DFT results

Compound, Symmetry, System, expt., Method, Remark, Result
tetragonal CsCo₂As₂, #139, "Ni-on-Co substitution (Ni_Co), 1 in 10", -, DFT-r2SCAN, -, unit-cell parameter a 3.799 Å; c-axis lattice parameter 15.00 Å; average distance from the impurity site to the 4 nearest atoms 2.323 Å; ΔV/V (per-atom volumes) 0.539 %
monoclinic Bi₅SbAs₆, #8, -, -, SevenNet-l3i5 (machine-learned potential), -, average volume per atom 30.0 A^3/atom
trigonal W₃MoSe₇Te, #156, "neutral Se-site vacancy (V_Se) (site 6 of 7), 36-atom cell, from the pure elements", -, rev-vdW-DF2, -, formation energy E_f 3.08 eV
La2NiZnSb4, P-4m2, "neutral Zn vacancy, 32-atom cell, from the pure elements", -, DFT-PBE, -, formation energy E_f 0.07 eV
monoclinic ScBS₂O, #9, -, -, DFT-PBE, -, average volume per atom 15.1 A^3/atom
trigonal Ga₃Al₃PSb₅, #156, "neutral Al-site vacancy (V_Al) (site 2 of 3), 36-atom cell, from the pure elements", -, PBE+D4, doubtful, formation energy E_f 1.78 eV
rhombohedral GaAlNAs, #160, "(11-20)-oriented surface, 7.0 Å film", -, DFT-PBEsol, -, VBM depth below vacuum 4.88 eV
trigonal InAl₂P₂As, #156, "(11-20)-oriented surface, 8.0 Å film", -, HSE06@PBE, -, calculated lowest direct bandgap 2.140 eV
hafnium digermanide, -, "slab model of the (001) surface, about 9 Å thick, with Lu for the outermost Hf", -, DFT-PBE, -, D(E) averaged from about 0.2 eV below to about 0.2 eV above EF 0.503 states/eV per atom
TiNb5C3N3, Cm, -, -, DFT (LDA), doubtful: it includes the strain energy of another functional's geometry, enthalpy of formation -1.13 eV atom⁻¹
trigonal HgCdSTe, #156, "(11-20)-oriented surface, 4.4 Å film", -, PET-OMat-S (machine-learned potential), -, surface energy per unit area 0.09 J m⁻²
monoclinic Ga₅AlAs₆, #8, "(010)-oriented surface, 12.2 Å film", -, DFT-PBE, -, calculated E_gap 0.99 eV
orthorhombic BiSbCl₈, #71, -, -, PBE+D3(BJ), -, calculated E_gap 0.00 eV
Hf3ZrO8, Amm2, "neutral O vacancy (site 4 of 6), 24-atom cell", -, HSEsol, -, calculated widest gap in the density of states around EF 3.307 eV; calculated HOMO-LUMO gap 2.125 eV
Rb2SbCl6, Fm-3m, "(111) surface, 17.5 Å film", -, PET-OMat-S (machine-learned potential), -, surface energy per unit area 0.03 J m⁻²
tetragonal Co₂Pd₂N, #123, -, -, PET-OMat-S (machine-learned potential), -, average volume per atom 12.1 A^3/atom
trigonal PtPBr, #156, "ultrathin sheet, 3 layers", -, PET-OMat-S (machine-learned potential), doubtful: it includes the strain energy of another functional's geometry, cleaving energy -0.11 J m⁻²
rhombohedral Ga₂TeSe, #160, "ultrathin sheet, 2 layers", -, PBE+D3(BJ), -, mean distance to the closest neighbouring atom 2.512 Å; geometric thickness (center to center of the outermost atoms) 12.96 Å; average layer spacing d_avg 8.072 Å
rock-salt NaCl, Fm-3m, "(110) surface, 10.1 Å film", "NaCl (Fm-3m): surface energy = 0.3 J/m² (in air, splitting)", DFT-PBE, -, surface energy per unit area 0.32 J m⁻²
monoclinic KNa₂N₉, #12, -, -, DFT-PBEsol, -, me* 1.22 m0
tetragonal Cd₂SeTe, #115, "neutral Cd on the Te site (Cd_Te), 32-atom cell, from the pure elements", -, DFT-PBE, -, formation energy E_f 2.30 eV
SrCaSTe, R3m, "(11-20) surface, 6.6 Å film", -, PBE0@PBE, -, calculated E_gap 2.83 eV
InGaAsSb, R3m, "neutral In vacancy, 28-atom cell", -, DFT-PBE, doubtful, M_tot per cell 0.000 μB; maximum site-projected spin moment 0.000 μB
trigonal TaNbCN, #156, "neutral Ta-site vacancy (V_Ta), 36-atom cell, from the pure elements", -, DFT-PBEsol, -, formation energy E_f 2.58 eV